- SiI2 adsorbed on Si-terminated C54-TiSi2(111): rev-vdW-DF2 (remark: this method missed its lab check on binding energies; some starts fell apart, so it may be short-lived) ΔG_ads (harmonic approximation, 200 °C, 10 Pa) -0.86 eV, ΔG_ads (harmonic approximation, 300 °C, 10 Pa) -0.59 eV, ΔG_ads (harmonic approximation, 400 °C, 10 Pa) -0.32 eV
- CH3CH2CH2CH3 on Ru(10-15): optB88-vdW//rev-vdW-DF2 (remark: the same calculation in rev-vdW-DF2 missed its lab check on binding energies) ΔG_ads (harmonic approximation, 200 °C, 10 Pa) 0.34 eV, ΔG_ads (harmonic approximation, 300 °C, 10 Pa) 0.58 eV, ΔG_ads (harmonic approximation, 400 °C, 10 Pa) 0.82 eV
- PH3 adspecies on the Si-terminated (011) surface of IrSi (cell axes b < a < c): r2SCAN+rVV10//rev-vdW-DF2 (remark: the same calculation in rev-vdW-DF2 missed its lab check on binding energies) ΔG_ads (harmonic approximation, 200 °C, 10 Pa) -0.21 eV, ΔG_ads (harmonic approximation, 300 °C, 10 Pa) 0.04 eV, ΔG_ads (harmonic approximation, 400 °C, 10 Pa) 0.28 eV
- Hhfac adsorbed on Ir(111), Hhfac: hexafluoroacetylacetone (enol): r2SCAN+rVV10//rev-vdW-DF2 (remark: the same calculation in rev-vdW-DF2 missed its lab check on binding energies) ΔG_ads (harmonic approximation, 200 °C, 10 Pa) -0.84 eV, ΔG_ads (harmonic approximation, 300 °C, 10 Pa) -0.52 eV, ΔG_ads (harmonic approximation, 400 °C, 10 Pa) -0.21 eV
- HCHO surface species on an MoSi2(112) slab (tetragonal, Si-terminated): rev-vdW-DF2 (remark: this method missed its lab check on binding energies) ΔG_ads (harmonic approximation, 200 °C, 10 Pa) -0.46 eV, ΔG_ads (harmonic approximation, 300 °C, 10 Pa) -0.20 eV, ΔG_ads (harmonic approximation, 400 °C, 10 Pa) 0.06 eV
- AlHI2 adsorbed at the Al-terminated γ-TiAl(110) surface: rev-vdW-DF2 (remark: this method missed its lab check on binding energies) ΔG_ads (harmonic approximation, 200 °C, 10 Pa) -0.90 eV, ΔG_ads (harmonic approximation, 300 °C, 10 Pa) -0.63 eV, ΔG_ads (harmonic approximation, 400 °C, 10 Pa) -0.36 eV
- Al(CH3)Br2 on Mo(111): r2SCAN+rVV10//rev-vdW-DF2 (remark: the same calculation in rev-vdW-DF2 missed its lab check on binding energies) ΔG_ads (harmonic approximation, 200 °C, 10 Pa) -2.82 eV, ΔG_ads (harmonic approximation, 300 °C, 10 Pa) -2.54 eV, ΔG_ads (harmonic approximation, 400 °C, 10 Pa) -2.26 eV
- Al(CH3)2F adsorbate on RuAl(100), Al-terminated: r2SCAN+rVV10//rev-vdW-DF2 (remark: the same calculation in rev-vdW-DF2 missed its lab check on binding energies) ΔG_ads (harmonic approximation, 200 °C, 10 Pa) -0.74 eV, ΔG_ads (harmonic approximation, 300 °C, 10 Pa) -0.44 eV, ΔG_ads (harmonic approximation, 400 °C, 10 Pa) -0.15 eV